Formula & Case & Method & Remark & Result \\
\hline
Sr3Ti2O7 (Ruddlesden-Popper) & (001)-oriented film under +0.5% biaxial strain, space group I4/mmm & LDA & not checked against measurements & strain energy relative to the stress-free cell 7.7 meV per formula unit; mean in-plane stress (positive if tensile) 1.7 GPa \\
rocksalt MgO with 1 Mg replaced by Be in a supercell of 16 formula units & epitaxial (111) film fully strained on NbN, monoclinic Cm phase & r²SCAN+rVV10 & not checked against measurements & strain energy relative to the stress-free cell 118.9 meV per formula unit; mean in-plane stress (positive if tensile) 17.1 GPa; imposed biaxial strain (positive if tensile) 5.51 % \\
rutile-type TiO2 & (101)-oriented film under +1% biaxial strain, space group P21/c & LDA & not checked against measurements & strain energy relative to the stress-free cell 7.7 meV per formula unit; mean in-plane stress (positive if tensile) 3.9 GPa \\
perovskite compound LaAlO3 & (001) film coherently strained by +3% in plane, Imma space group & LDA & not checked against measurements & strain energy relative to the stress-free cell 99.0 meV per formula unit; mean in-plane stress (positive if tensile) 9.9 GPa \\
perovskite compound CaTiO3 & (001) film at +2% biaxial strain, space group Pmn21 & LDA & not checked against measurements & strain energy relative to the stress-free cell 49.0 meV per formula unit; mean in-plane stress (positive if tensile) 6.0 GPa \\
perovskite compound SrTiO3 & monoclinic Cc structure, (111) film constrained to the SrNbO3 lattice & PBEsol & not checked against measurements & strain energy relative to the stress-free cell 96.9 meV per formula unit; mean in-plane stress (positive if tensile) 8.3 GPa; imposed biaxial strain (positive if tensile) 2.99 % \\
rock-salt MgO with 1 Be for Mg in 16 formula units & (111) film at 0% biaxial strain, space group R3m & r²SCAN+rVV10 & not checked against measurements & strain energy relative to the stress-free cell 0.0 meV per formula unit; mean in-plane stress (positive if tensile) 0.0 GPa \\
perovskite compound LaLuO3 & (001)-oriented film under +2% biaxial strain, space group P21/m & r²SCAN+rVV10 & not checked against measurements & strain energy relative to the stress-free cell 46.3 meV per formula unit; mean in-plane stress (positive if tensile) 5.2 GPa \\
rutile TiO2 & (001) film strained 50% of the way to the lattice of RuO2, space group P42/mnm & LDA & not checked against measurements & strain energy relative to the stress-free cell 13.4 meV per formula unit; mean in-plane stress (positive if tensile) -5.5 GPa; imposed biaxial strain (positive if tensile) -1.33 % \\
Si-doped rutile TiO2 (1 Si replacing Ti in 8 formula units) & P1 film, (101) orientation, epitaxially clamped to MoO2 & r²SCAN+rVV10 & not checked against measurements & strain energy relative to the stress-free cell 120.5 meV per formula unit; mean in-plane stress (positive if tensile) 10.0 GPa; strain imposed on the film's plane through the basal lattice constant (positive if tensile) 6.80 %; strain imposed on the film's plane through lattice constant c (positive if tensile) -4.81 % \\
Al-doped rutile TiO2 with 1 Al replacing Ti and 1 interstitial H per 8 formula units & lowest-energy arrangement considered, (101) film with in-plane lattice parameters fixed to those of IrO2, SG P1 & r²SCAN+rVV10 & not checked against measurements; for one orientation of the dopants & strain energy relative to the stress-free cell 7.8 meV per formula unit; mean in-plane stress (positive if tensile) -2.3 GPa; strain imposed on the film's plane through the basal lattice constant (positive if tensile) -2.29 %; strain imposed on the film's plane through lattice constant c (positive if tensile) 7.42 % \\
rutile-type TiO2 & P1 film, (101) orientation, epitaxially clamped to WO2 & LDA & not checked against measurements & strain energy relative to the stress-free cell 149.9 meV per formula unit; mean in-plane stress (positive if tensile) 12.8 GPa; strain imposed on the film's plane through the basal lattice constant (positive if tensile) 6.77 %; strain imposed on the film's plane through lattice constant c (positive if tensile) -5.62 % \\
rutile TiO2 with 1 Hf for Ti in 8 formula units & (110) film clamped to the lattice of SnO2, space group P1 & PBEsol & not checked against measurements; functionals give different space groups; for one orientation of the dopants & strain energy relative to the stress-free cell 211.1 meV per formula unit; mean in-plane stress (positive if tensile) 13.9 GPa; strain imposed on the film's plane through the basal lattice constant (positive if tensile) 2.98 %; strain imposed on the film's plane through lattice constant c (positive if tensile) 7.89 % \\
perovskite SrZrO3 & (001) film at -2% biaxial strain, space group P21/m & PBEsol & not checked against measurements & strain energy relative to the stress-free cell 51.2 meV per formula unit; mean in-plane stress (positive if tensile) -6.2 GPa \\
perovskite-phase SrTiO3 with Zr occupying 1 of the Ti sites in 4 formula units & P1 film, (111) orientation, epitaxially clamped to SrRuO3 & LDA & not checked against measurements; for one orientation of the dopants & strain energy relative to the stress-free cell 15.0 meV per formula unit; mean in-plane stress (positive if tensile) -3.6 GPa; imposed biaxial strain (positive if tensile) -1.12 % \\
rocksalt MgO with 2 Mg replaced by Be in a supercell of 16 formula units & single quasirandom supercell, space group P1, (001) film with in-plane lattice fixed to that of TiN & r²SCAN+rVV10 & not checked against measurements & strain energy relative to the stress-free cell 5.4 meV per formula unit; mean in-plane stress (positive if tensile) 3.5 GPa; imposed biaxial strain (positive if tensile) 1.33 % \\